PbBiO$_{2}$Cl in Cmcm, (110) surface, 15.3-Å-thick slab by LDA -> ionisation energy 5.58 eV
Sc$_{2}$Se$_{3}$ in P2$_{1}$/m, (100) surface, 13.0-Å-thick slab by PBEsol -> ionisation energy 6.47 eV
ScSe$_{2}$, 2D sheet by r2SCAN -> ionisation energy 6.37 eV
barite-type BaCrO$_{4}$, (100) surface, 9.0-Å-thick slab by r²SCAN+rVV10+SOC -> ionisation energy 5.97 eV
SrCo$_{4}$Ge$_{6}$, slab model of the (001) surface, ~8 Å thick, indexed on the ordered crystal's axes, outermost Ge replaced by Si by r2SCAN -> ionisation energy 4.33 eV
NaSnF$_{2}$Br in P2$_{1}$/m, (010) surface, 8.1-Å-thick slab by PBEsol -> ionisation energy 5.63 eV
MgCd$_{2}$SSe$_{2}$ in Cmc2$_{1}$, (010) surface, 3.6-Å-thick slab by PBEsol -> ionisation energy 5.85 eV
TiSnPtS$_{6}$ in Cm, 2D sheet, 2-layer by HSEsol (remark: doubtful) -> ionisation energy 6.72 eV